Calculated properties

crystal & symmetry & functional & shear modulus [GPa] & Young's modulus [GPa] & Poisson ratio & density [g/cm³] & hydrostatic bulk modulus [GPa] & universal anisotropy index \\
\hline
hexagonal ordered W0.5Mo0.5TeS & P-6m2 & r2SCAN+rVV10 & 34.9 & 85.1 & 0.22 & 7.70 & 38.7 & 3.6 \\